We ran r²SCAN on Si self-diffusion along the Σ9 (221)[1-10] symmetric tilt grain boundary in diamond-cubic Si (charge 0) (remark: not checked against measurements) and found that its SIA formation energy of Si is 2.96 eV.